Computed values

Formula; Space group; Case; Method; Remark; ΔE_f [eV]
Sn4S3Se2Te3; #156; neutral selenium vacancy (site 2 of 2), pure-element reservoirs, 36-atom supercell; PET-OMAD-S (machine-learned potential); doubtful: it includes the strain energy of another functional's geometry; 0.38